Computed values

tantalum monophosphide (space group I41md), molybdenum dopant on a tantalum site (MoTa), 1 of 18 replaced / DFT-LDA (remark: doubtful: it includes the strain energy of another functional's geometry) / substitution energy 0.58 eV
La2Pd4AuAl3 (space group P-4m2), neutral gold-on-aluminum antisite defect (AuAl) (5-fold site), calculated in a cell of 40 atoms / r2SCAN+SOC / density of states within about 0.4 eV of the Fermi level 0.559 states/eV per atom
MnPt14Pd (space group P4/mmm), neutral platinum vacancy defect (VPt) (site 3 of 5), relative to the pure elements, supercell of 32 atoms / BEEF-vdW (remark: doubtful: it includes the strain energy of another functional's geometry) / formation energy 0.83 eV
Ru4NiPt3Al8 (space group I4/mmm) / r2SCAN meta-GGA / density of states within about 0.4 eV of the Fermi level 0.191 states/eV per atom / energy of mixing from RuPtAl2 and RuNiAl2 in the P4/mmm structure -0.256 meV/atom
Ta9MoNb2C6 (space group P3m1), dopants far apart / HSE06 hybrid DFT / density of states within about 0.4 eV of the Fermi level 0.259 states/eV per atom
MgRhSb (space group F-43m), (110) slab, thickness t = 13.1 Å / r2SCAN meta-GGA / calculated band gap 0.00 eV
Ti2WP2 (space group P4/mbm) / r2SCAN meta-GGA / bulk modulus 188 GPa
YNi4Sb2 (space group P42/mnm), neutral yttrium vacancy defect (VY), calculated in a cell of 28 atoms / TM / density of states within about 0.4 eV of the Fermi level 0.872 states/eV per atom
GeSb4S7 (space group P21/m), phosphorus dopant on a sulfur site (PS) (site 6 of 7), 1 of 28 replaced / vdW-DF2 (remark: doubtful) / net spin moment of the cell 1.014 μB
Na2CdSiS4 (space group I-42m) / TASK / mean electron effective mass 0.88 electron masses
ordered GeS0.25Te0.75 (space group Cm), neutral sulfur vacancy defect (VS) (site 1 of 2), relative to the pure elements, supercell of 32 atoms / DFT (PBEsol) / formation energy 1.95 eV
CaSn2O3 (space group Pnma), two-dimensional crystal, 1-layer / HSE06+D3 / cleavage energy 0.28 J/m²
B2 YZn (space group Pm-3m) / r2SCAN meta-GGA / density of states within about 0.4 eV of the Fermi level 0.779 states/eV per atom
CaMgCu (space group P21/c), In substituting for Mg, 1 in 8 / r2SCAN+SOC (remark: doubtful: it includes the strain energy of another functional's geometry) / substitution energy -0.81 eV
MoNi3 (space group Pmmn), (001) surface, 8.8 Å film / HSE06 hybrid DFT / work function 4.37 eV
Hf3N (space group R-3c), zirconium dopant on a hafnium site (ZrHf), 1 of 24 replaced / OFR2 / density of states within about 0.4 eV of the Fermi level 0.643 states/eV per atom